Calculated properties

HSE06 on r2SCAN geometries run on amorphous In-Zn mixed oxide with a molar In-to-Zn ratio of 2:1, In atom (bonded to 6 O; 2.64 Å from the defect) at interstitial H (charge +1; as a hydroxyl; nearest metals Zn at 2.4 Å, In at 2.6 Å, Zn at 2.8 Å, In at 2.9 Å and In at 2.9 Å) (remark: such values missed their lab check, which had only other elements; a learned potential made the glass) finished: ¹¹⁵In C_Q = -177 MHz
HSE06 on r2SCAN geometries run on amorphous In-Zn mixed oxide with a molar In-to-Zn ratio of 5:1, In atom (with a share of the trapped electrons; neighbours O at 2.10, 2.17 and 2.21 Å; nearest metal In at 2.82 Å; 3.06 Å from the defect) at interstitial H (charge -1; as a hydroxyl; nearest metals In at 2.6 Å, In at 2.8 Å, In at 2.8 Å, In at 2.8 Å and In at 2.8 Å) (remark: such values missed their lab check, which had only other elements; a learned potential made the glass; it may ionize in a larger cell; metals trap two of the electrons, and in HSE06 such forms are almost never as stable as charge +1; includes a lasting rearrangement of the glass; the sign means little, as η is near 1) finished: ¹¹⁵In C_Q = 404 MHz, asymmetry ηQ of the quadrupole coupling tensor = 0.97
LAK on r2SCAN geometries run on a-InGaZnO (In:Ga:Zn = 3:1:1), In atom (bonded to 5 O; 3.35 Å from the defect) at interstitial H (charge -1; as H on metal; nearest metals In at 1.9 Å, In at 2.0 Å, Zn at 2.7 Å, Ga at 2.9 Å and In at 3.4 Å) (remark: such values missed their lab check, which had only other elements; a learned potential made the glass; usually not the lowest form at this charge) finished: ¹¹⁵In C_Q = 153 MHz
HSE06 on r2SCAN geometries run on amorphous In-Ga mixed oxide with a molar In-to-Ga ratio of 3:1, In atom (bonded to 6 O at 2.14 to 2.23 Å), pristine, quenched model 5 (remark: such values missed their lab check, which had only other elements; a learned potential made the glass; the sign means little, as η is near 1) finished: ¹¹⁵In C_Q = -48 MHz
HSE06 on r2SCAN geometries run on amorphous In2O3, In atom (bonded to 5 O at 2.05 to 2.32 Å), defect-free, quenched sample 6 (remark: such values missed their lab check, which had only other elements; a learned potential made the glass) finished: ¹¹⁵In C_Q = -201 MHz
LAK on r2SCAN geometries run on a-InGaZnO (In:Ga:Zn = 4:1:1), In atom (bonded to 5 O; to 4 O without the defect; 2.72 Å from the defect) at interstitial H (charge -1; as a hydroxyl; nearest metals In at 2.6 Å, In at 2.7 Å, In at 2.7 Å, In at 2.7 Å and In at 2.7 Å) (remark: such values missed their lab check, which had only other elements; a learned potential made the glass; the structure isn't a minimum in HSE06; it may ionize in a larger cell; metals trap two of the electrons, and in HSE06 such forms are almost never as stable as charge +1) finished: ¹¹⁵In C_Q = -237 MHz
r2SCAN run on amorphous In-Ga mixed oxide with a molar In-to-Ga ratio of 1:1, In atom (neighbours O at 2.18, 2.19, 2.22, 2.23 and 2.37 Å; H at 1.76 Å; nearest metal Ga at 3.11 Å; 1.76 Å from the defect) at interstitial H (charge -1; as H on metal; nearest metals In at 1.8 Å, Ga at 2.9 Å, Ga at 3.0 Å, Ga at 3.2 Å and Ga at 3.3 Å) (remark: such values missed their lab check, which had only other elements; a learned potential made the glass; usually not the lowest form at this charge) finished: ¹¹⁵In C_Q = -331 MHz, asymmetry ηQ of the quadrupole coupling tensor = 0.47
r2SCAN run on a-InGaZnO (In:Ga:Zn = 5:1:6), In atom (bonded to 6 O at 2.13 to 2.24 Å), pristine, quenched model 6 (remark: such values missed their lab check, which had only other elements; a learned potential made the glass) finished: ¹¹⁵In C_Q = 137 MHz, asymmetry ηQ of the quadrupole coupling tensor = 0.14
HSE06 on r2SCAN geometries run on amorphous InGaZnO4 (cooled at 3 K/ps), In atom (bonded to 6 O at 2.12 to 2.30 Å), defect-free, quenched sample 6 (remark: such values missed their lab check, which had only other elements; a learned potential made the glass) finished: ¹¹⁵In C_Q = -125 MHz
HSE06 on r2SCAN geometries run on amorphous In-Ga mixed oxide with a molar In-to-Ga ratio of 2:1, In atom (bonded to 5 O at 2.07 to 2.33 Å), pristine, quenched model 8 (remark: such values missed their lab check, which had only other elements; a learned potential made the glass) finished: ¹¹⁵In C_Q = 396 MHz
r2SCAN run on a-InGaZnO (In:Ga:Zn = 5:1:3), In atom (bonded to 5 O at 2.05 to 2.21 Å), pristine, quenched model 6 (remark: such values missed their lab check, which had only other elements; a learned potential made the glass) finished: ¹¹⁵In C_Q = -178 MHz, asymmetry ηQ of the quadrupole coupling tensor = 0.62
r2SCAN run on amorphous In-Ga mixed oxide with a molar In-to-Ga ratio of 1:5, In atom (bonded to 6 O at 2.05 to 2.48 Å), pristine, quenched model 6 (remark: such values missed their lab check, which had only other elements; a learned potential made the glass) finished: ¹¹⁵In C_Q = -235 MHz, asymmetry ηQ of the quadrupole coupling tensor = 0.56